DFT results

PBE+D3(BJ) run on ordered WS₁.₅Se₀.₅ (P2/m) finished: energy relative to the ordered Pmm2 structure = -1.605 meV atom⁻¹